{"compound": "free-standing h-BN monolayer with one hexagonal ring removed and its 6 rim atoms each terminated with one H, plus one Nb adatom", "method": "rev-vdW-DF2 on r2SCAN+rVV10 geometries", "remark": "not checked against measurements", "barrier to pass through the sheet from where it lands [eV]": 0.35, "barrier to pass through the sheet from its deepest site [eV]": 0.49}
{"compound": "amorphous Si3N4 with 4.3 NH2 and 4.3 NH per nm²", "system": "reaction N-H* + HfCl4 → N-HfCl3* + HCl at a full inhibitor layer of butyltrihydroxysilane (bound by Si(nBu)(OH)3 + NH2* → SiC4H11O3* + NH3; 3.4 per nm²), less one molecule per cell,, 1.16 nm² cell", "method": "r2SCAN+rVV10", "remark": "not checked against measurements; its edge-sharing tetrahedra may be unusually reactive; one patch of a glass that a learned potential made; the reference layer relaxed to a lower form; the slab has a lower form", "reaction energy (from the separated reactants to the adsorbed products) [eV]": -0.02}
{"compound": "methylated a-SiO2 representing SiOCH, with surface densities of 2.8 nm⁻² for Si-CH3 and 1.4 nm⁻² for OH", "system": "SiH3(NSi2H6) adsorbed, 1.45 nm² cell, gas at 10 Pa", "method": "transition-state theory on ωB97M-V//r2SCAN+rVV10", "remark": "not checked against measurements; one patch of a glass that a learned potential made; the slab may have a lower form", "log10 of the equilibrium fractional coverage by the intact molecule, ignoring reactions (250 °C)": -7.4}
{"compound": "clean tungsten (110) surface", "system": "reaction MoF6 → MoF5* + F* at a full inhibitor layer of bis(dimethylamino)dimethylsilane (bound by SiMe2(NMe2)2 → SiC4H12N* + C2H6N*; 1.3 per nm²), 1.48 nm² cell, gas at 10 Pa", "method": "transition-state theory on rev-vdW-DF2//r2SCAN+rVV10", "remark": "not checked against measurements; an unconfirmed saddle; other bonds change too; the inhibitors move aside, over an unknown barrier; with estimated vibrations", "log10 of the net rate per site in s⁻¹, ignoring competing reactions (250 °C)": 4.2, "log10 of the net rate per site in s⁻¹, ignoring competing reactions (400 °C)": 4.1, "log10 of the net rate per site in s⁻¹, ignoring competing reactions (550 °C)": 4.1}